TiSiC$_2$ (P3m1) by PBE → formation energy -0.14 eV atom⁻¹
InAl3Sb2As2 (P-4m2) by PET-OMAD-S (machine-learned potential) → formation energy -0.20 eV atom⁻¹
dipalladium silicide (Fm$\bar{3}$m) by PBE → formation energy -0.61 eV atom⁻¹; vs measured: Pd2Si (P-62m): formation enthalpy -240 kJ/mol (298 K)
LaSc$_3$P$_4$ (Pm$\bar{3}$m) by LDA → formation energy -1.42 eV atom⁻¹
Zr$_2$RuSi (P6$_3$/mmc) by r²SCAN → formation energy -0.28 eV atom⁻¹
rock-salt germanium(II) sulfide by r²SCAN → formation energy -0.15 eV atom⁻¹; vs measured: GeS (Pnma): formation enthalpy -69 kJ/mol (298 K)
ZrNbC$_2$ (P$\bar{3}$m1) by PBEsol → formation energy -0.30 eV atom⁻¹
TiTaCu$_2$ (Pmmm) by vdW-DF2 → formation energy 0.05 eV atom⁻¹
TaMoCN (P3m1) by r²SCAN → formation energy -0.50 eV atom⁻¹
L1₁-ordered PtCu by r2SCAN+rVV10 (remark: doubtful: it includes the strain energy of another functional's geometry) → formation energy -0.19 eV atom⁻¹
Ta$_3$HfC$_4$ (P4/mmm) by PBEsol → formation energy -0.77 eV atom⁻¹
antiperovskite La$_3$InN by PET-MAD-S 1.6 (machine-learned potential) → formation energy -1.07 eV atom⁻¹